Simulation summary

Q: What does HSE06@PBE give for a sheet of InS (+1.5% uniaxial strain in its plane, at right angles to a shortest lattice vector, other dimensions held)?
A: The ionization potential is 6.85 eV.

Task: estimate the SevenNet-0 (machine-learned potential) result for rhombohedral Zn3GaAlO6 (R3m, no. 160) (+3% strain along [0001], no Poisson relaxation).
Answer: E_strain 8.265 meV/atom and uniaxial stress (tension positive) 7.705 GPa

Q: What does DFT (PBE) give for orthorhombic BaSrZr2O6 (Amm2, no. 38) (space group Cm before optimization)?
A: The relative total energy (Amm2 phase taken as zero) is 0.00 meV/atom.

Task: estimate the DFT (PBEsol) result for SrCaNb2O6 (Imm2).
Answer: cell volume per atom 12.5 Å^3/atom